Crystal	Space group	Case	Theory	Effective mass of electrons [m0]
YSc4GaN6	Cm	+1% biaxial strain in the (100) plane	DFT (PBEsol)	0.23